Calculated properties

crystal  case  functional  remark  energy relative to the bulk rock salt (Fm-3m) phase and free H2O at 0 K [meV per cation]
freestanding MgO thin film with (100) surfaces and 8 cation layers derived from the Fm-3m rocksalt structure  2×2 supercell, 4 H<sub>2</sub>O adsorbed on each surface per 35 Å² cell  r2SCAN on r2SCAN+rVV10 geometries  not checked against measurements  -64.7